Simulation summary

dissociation of IrCl2(NH2) into IrCl(NH2) and Cl in the gas phase / PBE0-D3(BJ)//ωB97X-D3(BJ) (remark: not checked against measurements; includes a large, rough spin-orbit shift; a ground state's spin is unsure) / bond dissociation energy at 0 K: 3.25 eV
gallium nitride, Mg atom occupying a Ga lattice site paired with an interstitial F atom, energetically preferred configuration in each charge state / HSE06 (remark: not checked against measurements) / change in formation energy at a hydrostatic volume change of -1.5% (charge -2, Fermi level at the valence band top): 223 meV / change in formation energy at a hydrostatic volume change of +1.5% (charge -2, Fermi level at the valence band top): -220 meV / change in formation energy at -2% biaxial strain in the (001) plane (charge -2, Fermi level at the valence band top): 310 meV / change in formation energy at +2% biaxial strain in the (001) plane (charge -2, Fermi level at the valence band top): -620 meV / change in formation energy at -1% strain under uniaxial stress along [100] in the most favourable orientation (charge -2, Fermi level at the valence band top): -22 meV / change in formation energy at +1% strain under uniaxial stress along [100] in the most favourable orientation (charge -2, Fermi level at the valence band top): -135 meV
missing O atom near the interface of a SiO2 film on GaN(1-100), distance to interface 2 = 5.4 Å, in a-SiO2, Si coordination number 2 / r²SCAN (remark: one site in one model; the same calculation in HSE06 missed its lab check) / effective correlation energy U (charge +1): -0.63 eV
the gas-phase reaction HfF3Cl → HfF2Cl + F / r2SCAN-D4//PBE0-D3(BJ) (remark: not checked against measurements) / bond dissociation enthalpy at 298 K: 661.8 kJ/mol